Calculated properties

| Formula | Space group | System | Theory | Specific surface energy [J/m²] |
|---|---|---|---|---|
| Ag1 Ru1 | R-3m | (11-20) surface, 5.4 Å thick film | DFT-PBEsol | 1.90 |